| Crystal | Symmetry | observed | Theory | Result |
|---|---|---|---|---|
| GdZn₂ | Fd3̄m, #227 | - | r2SCAN | mass density 8.35 g/cm³; decomposition energy ΔE_d (compound minus competing phases) 57 meV/atom; atomisation energy per atom 2.67 eV atom⁻¹; N(E_F) 0.59 per eV per atom |
| ordered Hg₀.₂Cd₀.₈Te | I4̄, #82 | - | r2SCAN | mass density 6.07 g/cm³; decomposition energy ΔE_d (compound minus competing phases) 3 meV/atom; atomisation energy per atom 2.10 eV atom⁻¹ |
| Ag₂MgSe₄Si | I4̄2m, #121 | - | r2SCAN+rVV10 | mass density 4.89 g/cm³; decomposition energy ΔE_d (compound minus competing phases) 55 meV/atom; atomisation energy per atom 3.55 eV atom⁻¹ |
| CaLa₂S₄ | I4̄2d, #122 | CaLa2S4 (Th3P4 type, I-43d): density 4.52 g/cm³ (X-ray) | r2SCAN+rVV10 | mass density 4.55 g/cm³; decomposition energy ΔE_d (compound minus competing phases) 6 meV/atom; atomisation energy per atom 5.80 eV atom⁻¹ |